Calculated properties

Task: estimate the DFT-r2SCAN result for an In atom (bonded to 6 O at 2.09 to 2.27 Å) in amorphous multicomponent oxide with In, Ga and Zn cations in a mole ratio of 4:1:1 (defect-free, quenched sample 3) (remark: such values missed their lab check, which had only other elements; a learned potential made the glass).
Answer: C_Q(¹¹⁵In) 176 MHz and quadrupolar asymmetry parameter η<sub>Q</sub> 0.68

Task: estimate the DFT-r2SCAN result for an In atom (bonded to 6 O at 2.03 to 2.42 Å) in amorphous In-Ga-Zn oxide (In:Ga:Zn = 2:2:1) (defect-free, quenched sample 5) (remark: such values missed their lab check, which had only other elements; a learned potential made the glass).
Answer: C_Q(¹¹⁵In) -362 MHz and quadrupolar asymmetry parameter η<sub>Q</sub> 0.81

Q: What does DFT-r2SCAN give for an In atom (bonded to 5 O; 3.85 Å from the defect) at an O vacancy holding one H (charge +1; as H on metal; the missing O was bonded to 3 In and 1 Zn; nearest metals In at 2.1 Å, In at 2.2 Å, Zn at 2.4 Å, In at 2.8 Å and In at 3.4 Å) in amorphous In-Ga-Zn oxide (In:Ga:Zn = 10:1:1) (remark: such values missed their lab check, which had only other elements; a learned potential made the glass)?
A: The C_Q(¹¹⁵In) is 202 MHz and the quadrupolar asymmetry parameter η<sub>Q</sub> is 0.39.

Q: What does DFT-r2SCAN give for an In atom (bonded to 6 O; 2.71 Å from the defect) at interstitial H (charge +1; as a hydroxyl; nearest metals Zn at 2.4 Å, Zn at 2.5 Å, Ga at 2.6 Å, In at 2.7 Å and In at 2.8 Å) in amorphous multicomponent oxide with In, Ga and Zn cations in a mole ratio of 4:2:3 (remark: such values missed their lab check, which had only other elements; a learned potential made the glass)?
A: The C_Q(¹¹⁵In) is 240 MHz and the quadrupolar asymmetry parameter η<sub>Q</sub> is 0.71.